Calculated properties

[MACE-MPA-0 (machine-learned potential)] W4Ru2CoCu (space group Amm2), +2% uniaxial strain along [001], other dimensions held: energy relative to the unstrained structure = 6.664 meV per atom, uniaxial stress (tension positive) = 7.253 GPa
[MACE-MPA-0 (machine-learned potential)] Hf2NbAl (space group Cmcm), -3% uniaxial strain along [001], other dimensions held: energy relative to the unstrained structure = 12.33 meV per atom, uniaxial stress (tension positive) = -7.223 GPa
[SevenNet-l3i5 (machine-learned potential)] CaCuFeGe2 (space group I-4m2), -1.2% biaxial strain in the (001) plane (remark: not the ground state): energy relative to the unstrained structure = 1.611 meV per atom, average in-plane stress (tensile positive) = -1.261 GPa
[DFT-LDA] AgCuCdSiTe4 (space group I-4), +0.8% biaxial strain in the (001) plane: energy relative to the unstrained structure = 0.621 meV per atom, average in-plane stress (tensile positive) = 0.450 GPa